{"compound": "diamond cubic Si", "space_group": "Fd-3m", "system": "S on Si's site next to Te on Si's site, charge +1, spin 1/2, about Cs symmetry, nucleus: Si with 4 Si at 2.35 to 2.37 Å, 5.87 Å from the atom with the most spin, mean of 2 alike", "method": "PBEsol on HSE06 geometries", "remark": "probably depends on the cell's size; sensitive to the k-mesh; the isotropic part lacks core polarization", "isotropic ²⁹Si hyperfine coupling a [MHz]": -15.0, "axial ²⁹Si hyperfine coupling b (A∥ = a + 2b) [MHz]": -0.38}